First-principles data

We ran r2SCAN on BaSrAg3 (space group Cmcm) and found that its elastic constant (C44) is 17.2 GPa, its elastic constant (C55) is 19.2 GPa and its elastic constant (C66) is 16.3 GPa.
We ran r2SCAN+rVV10 on CsAgHgS2 (space group Cmme) and found that its energy above hull is 33 meV/atom, its cohesive energy is 2.79 eV/atom, its density is 6.03 g/cm³ and its formation energy with spin-orbit coupling is -0.628 eV/atom.
We ran r2SCAN on MgAuF6 (space group R-3) and found that its site moments (Au) is 0.42 μB.
When Mn2CrVTe6 (space group R3) is calculated with r2SCAN+rVV10, the shear modulus is 27.1 GPa, the Young's modulus is 70.3 GPa, the Poisson ratio is 0.30, the density is 6.38 g/cm³, the hydrostatic bulk modulus is 58.1 GPa and the universal anisotropy index is 0.22.
When RbLiZrTe3 (space group P2_1/m) is calculated with r2SCAN + SOC, the valence spin splitting is 0.00 meV, the valence spin splitting coefficient α is 0.00 eV Å, the conduction spin splitting is 0.00 meV and the conduction spin splitting coefficient α is 0.00 eV Å.
When LaSbS3 (space group Pnma) is calculated with r2SCAN, the electrons per atom (filled shells, La 5d) is 1.7, the electrons per atom (filled shells, La 4f) is 0.2, the band centre from the valence band top (filled shells, La 4f) is -1.72 eV, the electrons per atom (filled shells, Sb 5s) is 1.8, the band centre from the valence band top (filled shells, Sb 5s) is -8.20 eV and the electrons per atom (filled shells, Sb 5p) is 2.4.
We ran r2SCAN + SOC on C13H10BrN3 (space group P2_1) and found that its valence spin splitting is 0.00 meV and its conduction spin splitting is 0.00 meV.
When SrBeAsH (space group P3m1) is calculated with r2SCAN, the field gradient Vzz (Sr) is 2.08 ×10²¹ V/m², the field gradient's asymmetry (Sr) is 0.00, the quadrupole coupling size (Sr) is 15.3 MHz, the highest NQR line (Sr) is 2.56 MHz, the field gradient Vzz (Be) is -0.118 ×10²¹ V/m² and the field gradient's asymmetry (Be) is 0.00.
When Cr4Ir5Zn (space group P4/mmm) is calculated with r2SCAN + SOC, the magnetic anisotropy constant is -13.5 MJ/m³ and the magnetic anisotropy energy is -2.9 meV per magnetic atom.
When C13H15N3O8 (space group P-1) is calculated with HSE06, the calculated band gap is 4.24 eV.
When W2Rh3Pt3 (space group Pm) is calculated with r2SCAN, the elastic constant (C11) is 481 GPa, the elastic constant (C12) is 217 GPa, the elastic constant (C13) is 209 GPa, the elastic constant (C22) is 520 GPa, the elastic constant (C23) is 212 GPa and the elastic constant (C33) is 482 GPa.
When CaMnFeC2 (space group I-4m2) is calculated with r2SCAN, the magnetisation is 0.53 T and the spin polarisation at Fermi level is -45 %.